1. SiO2(101) (α-cristobalite, single SiOH: 4.9 nm⁻²), C atom (in C5H14InO; bonded to 3 H and C; one of 2 alike) of reacted InMe2(OiPr) (turned into C5H14InO (with H from the slab, on O)), coverage 0.61 per nm²: PBEsol ΔSCF on r2SCAN+rVV10 geometries (remark: its lab check passed, but had no case like this; other products may be lower) E_B(C 1s) (adsorbate-free surface E_vac = 0, calibrated to one experimental line) 290.65 eV
2. hydroxylated (-111) surface of monoclinic HfO2 with 2.3 terminal and 2.3 bridging OH groups per nm², C atom (bonded to O and Mo, and to O of the surface) of intact adsorbed Mo(CO)6, coverage 0.76 per nm²: r2SCAN ΔSCF on r2SCAN+rVV10 geometries (remark: its lab check passed, but had no case like this; a bond of the surface opens; less sure, as electrons probably drifted into a level that the hole pulls down) E_B(C 1s) (adsorbate-free surface E_vac = 0, calibrated to one experimental line) 292.17 eV
3. adsorbate-free CoSi2(111) cut to expose an intact Si-Co-Si sandwich layer, C atom (in C8H24N4Ta; bonded to 3 H and N; one of 8 alike) of reacted Ta(NMe2)5 (split into C8H24N4Ta (on Co and Si) and C2H6N (on Si)), coverage 0.91 per nm²: r2SCAN ΔSCF on r2SCAN+rVV10 geometries (remark: its lab check passed, but had no case like this; other products may be lower) Fermi-referenced C 1s XPS binding energy calibrated to a single measured peak 285.35 eV
4. clean (0001) surface of ruthenium, C atom (bonded to H, 2 C and Mo; one of 5 alike) of intact adsorbed Mo(C6H6)2, coverage 0.99 per nm²: PBEsol ΔSCF on r2SCAN+rVV10 geometries (remark: its lab check passed, but had no case like this; partly dissociated, with a bond stretched by over 18%; at best metastable, as a reacted form is lower) Fermi-referenced C 1s XPS binding energy calibrated to a single measured peak 284.66 eV
5. β-Si3N4(0001) termination carrying 6.0 NH2 + 6.0 NH per nm², C atom (in C3H9Si; bonded to 3 H and Si; one of 3 alike) of the adsorbed product of the step N-H* + SiMe3Cl → N-SiMe3* + HCl, coverage 0.67 per nm²: HSE06 ΔSCF on r2SCAN+rVV10 geometries (remark: its lab check passed, but had no case like this; the product may have lower forms) E_B(C 1s) (adsorbate-free surface E_vac = 0, calibrated to one experimental line) 288.46 eV
6. clean (110) surface of molybdenum, C atom (in CO; bonded to O, and to 3 Mo of the surface) of reacted COS (split into CO (on Mo) and S (on Mo)), coverage 0.89 per nm²: PBEsol ΔSCF on r2SCAN+rVV10 geometries (remark: its lab check passed, but had no case like this; other products may be lower) Fermi-referenced C 1s XPS binding energy calibrated to a single measured peak 284.92 eV
7. Si(100)-p(2×2) (clean, buckled dimers), C atom (bonded to 2 H, N and C; one of 2 alike) of intact adsorbed SiH3(NEt2), coverage 0.85 per nm²: PBEsol ΔSCF on r2SCAN+rVV10 geometries (remark: its lab check passed, but had no case like this; at best metastable, as a reacted form is lower) E_B(C 1s) (adsorbate-free surface E_vac = 0, calibrated to one experimental line) 290.91 eV
8. TiN(111) covered by 2/3 ML O + 1/3 ML OH, both on the N sites that continue the bulk lattice, C atom (in C6H20N3Sn, which has no bond to the surface; bonded to 3 H and N; one of 6 alike) of reacted Sn(NMe2)4 (split into C6H20N3Sn (with H2 from the slab, with no bond to the surface) and C2H7N (with H from the slab, with no bond to the surface)), coverage 1.08 per nm²: r2SCAN ΔSCF on r2SCAN+rVV10 geometries (remark: its lab check passed, but had no case like this; an idealized termination; other products may be lower; the hole is probably overscreened in this small cell) Fermi-referenced C 1s XPS binding energy calibrated to a single measured peak 286.56 eV